Calculated properties

vdW-DF2 run on PdCuAl2 (Fm-3m) finished: density of states within about 0.2 eV of the Fermi level = 0.213 states/eV per atom, mean Fermi velocity = 12.24 10⁵ m/s
r2SCAN+rVV10 run on TiSTe (P-6m2) finished: density of states within about 0.2 eV of the Fermi level = 0.639 states/eV per atom, spin polarisation near the Fermi level = 23.47 %, largest spin moment on one atom = 0.109 μB
PBEsol+SOC run on ReRuRhGe (F-43m) finished: density of states within about 0.2 eV of the Fermi level = 1.669 states/eV per atom
SOGGA11 run on Cu4As (I4/m), +2.4% [110] uniaxial strain finished: density of states within about 0.2 eV of the Fermi level = 0.333 states/eV per atom, energy relative to the unstrained cell = 1.655 meV/atom, uniaxial stress, positive in tension = 1.600 GPa
r2SCAN+rVV10 run on TiTaPtAl5 (Pmm2) finished: density of states within about 0.2 eV of the Fermi level = 0.456 states/eV per atom
PBEsol+SOC run on Fe2Pt (Cmmm), on the lattice of Fe2Co finished: density of states within about 0.2 eV of the Fermi level = 1.175 states/eV per atom, largest spin moment on one atom = 2.341 μB, largest orbital moment on one atom, in size = 0.067 μB
DFT (PBEsol) run on TiNbMoIr (F-43m) finished: density of states within about 0.2 eV of the Fermi level = 0.398 states/eV per atom, mean Fermi velocity = 3.916 10⁵ m/s, shear modulus (Hill average) = 114.5 GPa, Young's modulus (Hill average) = 297.3 GPa, elastic constant C11 = 448.4 GPa, elastic constant C12 = 143.4 GPa
hybrid DFT (HSE06) run on Zn4SeTe3 (P4/mmm) finished: density of states within about 0.2 eV of the Fermi level = 0.289 states/eV per atom, shear modulus (Hill average) = 28.96 GPa, Young's modulus (Hill average) = 74.87 GPa, elastic constant C11 = 100.1 GPa, elastic constant C12 = 47.48 GPa, elastic constant C13 = 41.15 GPa
hybrid DFT (HSE06) run on V3Au5 (Amm2) finished: density of states within about 0.2 eV of the Fermi level = 0.343 states/eV per atom, spin polarisation near the Fermi level = 11.22 %, largest spin moment on one atom = 2.824 μB
rVV10 run on PdNi4AlP (P4/mmm) finished: density of states within about 0.2 eV of the Fermi level = 0.209 states/eV per atom
hybrid DFT (HSE06) run on Zr2NbC2 (C2/c) finished: density of states within about 0.2 eV of the Fermi level = 0.316 states/eV per atom
hybrid DFT (HSE06) run on La2AgAuIn2Ga4 (C2) finished: density of states within about 0.2 eV of the Fermi level = 0.217 states/eV per atom
DFT (LDA) run on vanadium disulfide (VS2) (R3m) finished: density of states within about 0.2 eV of the Fermi level = 0.976 states/eV per atom, mean Fermi velocity = 1.972 10⁵ m/s, spin polarisation near the Fermi level = -9.37 %, largest spin moment on one atom = 0.209 μB
rSCAN run on Sn2Si3C3 (Pm), +1% biaxial strain parallel to (100) finished: density of states within about 0.2 eV of the Fermi level = 0.174 states/eV per atom
optB88-vdW run on Ba2SrCa (Cmm2) finished: density of states within about 0.2 eV of the Fermi level = 1.240 states/eV per atom
hybrid DFT (HSE06) run on Zr5Ru3 (P4/mmm), -2.25% uniaxial strain along [110] finished: density of states within about 0.2 eV of the Fermi level = 0.518 states/eV per atom, energy relative to the unstrained cell = 5.286 meV/atom, uniaxial stress, positive in tension = -4.161 GPa
r2SCAN+SOC run on LaSi3 (Pmmn) finished: density of states within about 0.2 eV of the Fermi level = 0.418 states/eV per atom
DFT (PBEsol) run on perovskite-type LaRh3B finished: density of states within about 0.2 eV of the Fermi level = 0.707 states/eV per atom
DFT (PBEsol) run on Sr2Au2CoO2S2 (I4/mmm) finished: density of states within about 0.2 eV of the Fermi level = 0.421 states/eV per atom, spin polarisation near the Fermi level = -79.69 %, largest spin moment on one atom = 1.945 μB
HISS run on La3MnSb (P4mm) finished: density of states within about 0.2 eV of the Fermi level = 0.413 states/eV per atom
DFT (LDA) run on PdMn7 (Fm-3m), -3% biaxial strain parallel to (001) finished: density of states within about 0.2 eV of the Fermi level = 1.335 states/eV per atom, spin polarisation near the Fermi level = 1.62 %, largest spin moment on one atom = 0.857 μB
HISS run on A15 Mo3Sn, -1% biaxial strain parallel to (001) finished: density of states within about 0.2 eV of the Fermi level = 0.455 states/eV per atom, energy relative to the unstrained cell = 5.612 meV/atom, mean in-plane stress, positive in tension = -5.655 GPa
rev-vdW-DF2 run on hexagonal WC (P-6m2), +2.4% uniaxial strain along [0001] finished: density of states within about 0.2 eV of the Fermi level = 0.127 states/eV per atom, energy relative to the unstrained cell = 16.25 meV/atom, uniaxial stress, positive in tension = 20.66 GPa
DFT (PBEsol) run on TiPtAl (P6_3/mmc), under uniaxial strain of +2.4% in the [11-20] direction, other dimensions fixed finished: density of states within about 0.2 eV of the Fermi level = 0.679 states/eV per atom, energy relative to the unstrained cell = 7.990 meV/atom, uniaxial stress, positive in tension = 6.856 GPa
DFT (PBEsol) run on ScPtAu (I4mm) finished: density of states within about 0.2 eV of the Fermi level = 0.498 states/eV per atom, mean Fermi velocity = 4.812 10⁵ m/s, shear modulus (Hill average) = 42.37 GPa, Young's modulus (Hill average) = 116.4 GPa, elastic constant C11 = 171.4 GPa, elastic constant C12 = 154.7 GPa
OFR2 run on delafossite PdCoO2 (R-3m) finished: density of states within about 0.2 eV of the Fermi level = 0.146 states/eV per atom
optB88-vdW run on Ta2Co (I4/mcm), +2% biaxial strain parallel to (110) (remark: doubtful: the average over energy may be far from the value at the Fermi level itself, and can even change the other way) finished: density of states within about 0.2 eV of the Fermi level = 0.872 states/eV per atom
r2SCAN+SOC run on TiCu3 (P6_3/mmc), keeping the TiRh3 lattice finished: density of states within about 0.2 eV of the Fermi level = 0.985 states/eV per atom
hybrid DFT (HSE06) run on HfTiMoPd (P4mm) finished: density of states within about 0.2 eV of the Fermi level = 0.533 states/eV per atom, mean Fermi velocity = 4.484 10⁵ m/s
DFT (r2SCAN) run on AgAu5Sn2 (I4/mmm) finished: density of states within about 0.2 eV of the Fermi level = 0.333 states/eV per atom
PBEsol+SOC run on ZrMn2As2 (I4/mmm) finished: density of states within about 0.2 eV of the Fermi level = 0.775 states/eV per atom, largest spin moment on one atom = 2.484 μB, largest orbital moment on one atom, in size = 0.027 μB
vdW-DF3-opt2 run on Ta2Ni2Ga (Cmmm) finished: density of states within about 0.2 eV of the Fermi level = 0.639 states/eV per atom